## KHgS$_2$O$_8$ (P$\bar{3}$, #147)
r2SCAN meta-GGA results
magnetic moment: 0.1 μB per atom

## ScCuNaCl$_6$ (C2, #5)
r2SCAN meta-GGA results
magnetic moment: 0.0 μB per atom

## NpCe$_3$Tl$_3$Se$_8$ (R$\bar{3}$m, #166)
r2SCAN+rVV10 results
magnetic moment: 0.4 μB per atom

## CdI2-type CoBr$_2$
r2SCAN+U+rVV10 results
magnetic moment: 0.0 μB per atom

## NbCoRu (P63/mmc)
r2SCAN meta-GGA results
magnetic moment: 0.0 μB per atom

## FeMg$_{15}$ (P$\bar{6}$m2, #187)
r2SCAN meta-GGA results
magnetic moment: 0.0 μB per atom

## VGe$_2$ (Fddd, #70)
r2SCAN meta-GGA results
magnetic moment: 0.3 μB per atom

## GaInRh$_4$Fe$_2$ (P4/mmm, #123)
r2SCAN meta-GGA results
magnetic moment: 1.1 μB per atom